Calculations on carbon dioxide [P6222, No. 180] (under 12 GPa pressure) with r2SCAN meta-GGA yield a relative volume change of -4.154 %.
With DFT (PBEsol), we obtain for CdZn3SeTe3 [P3m1, No. 156] (under 4.5 GPa pressure) a relative volume change of -7.418 %.
With PBE+D3(BJ), we obtain for AlB2As3 [P-6m2] (at 1 GPa) a relative volume change of -2.211 %.
With PBE+D3(BJ), we obtain for 2H-TaS2 [P63/mmc] (at 1.5 GPa) a relative volume change of -2.808 %.
Calculations on LiCu4PAs2 [P4/mmm, No. 123] (under 16 GPa pressure) with DFT (PBEsol) yield a relative volume change of -20.42 %.
Calculations on Sr2HfNbO6 [P4/mmm, No. 123] (under 3 GPa pressure) with r2SCAN meta-GGA yield a relative volume change of -1.591 %.
Calculations on Li2I3 [R-3c, No. 167] (under 2 GPa pressure) with DFT (PBEsol) yield a relative volume change of -7.936 %.
With r2SCAN meta-GGA, we obtain for anti-CdCl2-type cesium oxide (under 1.5 GPa pressure) a relative volume change of -10.09 %.
With DFT (PBE), we obtain for AuCuV2Se4 [P-6m2, No. 187] (under 5 GPa pressure) a relative volume change of -6.496 %.
With PBE+D3(BJ), we obtain for WReSe4 [P-6m2] (at 3 GPa) a relative volume change of -5.170 %.
With PBE+D3(BJ), we obtain for InAgF2Cl2 [P4mm, No. 99] (under 2 GPa pressure) a relative volume change of -6.281 %.
Calculations on PbZnTe2 [P-6m2, No. 187] (under 1.5 GPa pressure) with PBE+D3(BJ) yield a relative volume change of -6.742 %.